DFT results

westerveldite (AsFe); r²SCAN (remark: not an altermagnet); current spin polarization along the optimal direction: 0.00 %; max. AM spin splitting: 0.00 eV; average altermagnetic spin splitting: 0.000 eV
rutile MoO2; r2SCAN+U (remark: not an altermagnet); current spin polarization along the optimal direction: 0.00 %; max. AM spin splitting: 0.00 eV; average altermagnetic spin splitting: 0.000 eV
Fe2SiO4 in I-42d; r²SCAN (remark: not an altermagnet); current spin polarization along the optimal direction: 0.00 %; max. AM spin splitting: 0.00 eV; average altermagnetic spin splitting: 0.000 eV
MoBO3 in R-3c; r2SCAN+U (remark: not an altermagnet); current spin polarization along the optimal direction: 0.00 %; max. AM spin splitting: 0.00 eV; average altermagnetic spin splitting: 0.000 eV
MnNiY in #74; r²SCAN (remark: not an altermagnet); current spin polarization along the optimal direction: 0.00 %; max. AM spin splitting: 0.00 eV; average altermagnetic spin splitting: 0.000 eV
InV3O8 in C2/c; r2SCAN+U (remark: not an altermagnet); current spin polarization along the optimal direction: 0.00 %; max. AM spin splitting: 0.00 eV; average altermagnetic spin splitting: 0.000 eV
FeNbSi in #62; r²SCAN; current spin polarization along the optimal direction: 2 %; max. AM spin splitting: 0.43 eV; average altermagnetic spin splitting: 0.085 eV; energy gain of the most stable altermagnetic configuration over the lowest non-altermagnetic one: 24.3 meV per magnetic atom
DyO12V8 in #44; r2SCAN+U; current spin polarization along the optimal direction: 0.00 %; max. AM spin splitting: 0.00 eV; average altermagnetic spin splitting: 0.000 eV
Cu3O12Ta2Ti2 in #12; r2SCAN+U (remark: not an altermagnet); current spin polarization along the optimal direction: 0.00 %; max. AM spin splitting: 0.00 eV; average altermagnetic spin splitting: 0.000 eV
Fe2Se3 in #15; r²SCAN; current spin polarization along the optimal direction: 0.00 %; max. AM spin splitting: 0.00 eV; average altermagnetic spin splitting: 0.000 eV
CeReCl7 in P42/mmc; r2SCAN+U (remark: not an altermagnet); current spin polarization along the optimal direction: 0.00 %; max. AM spin splitting: 0.00 eV; average altermagnetic spin splitting: 0.000 eV
Mo2O5 in Pnna; r2SCAN+U (remark: not an altermagnet); current spin polarization along the optimal direction: 0.00 %; max. AM spin splitting: 0.00 eV; average altermagnetic spin splitting: 0.000 eV